r2SCAN+D3(BJ)-ATM gives As_Sn (site 1 of 2) in CsRbMgSn (space group #38) (1 in every 8 substituted) (remark: doubtful) a substitution energy of -0.76 eV.

r²SCAN predicts that Sb_S (site 1 of 2) in Ag₂Al₂S₃Se (space group #5) (1 in every 12 substituted) has a net spin moment of the cell of 1 μB and a largest spin moment on one atom of 0.260 μB.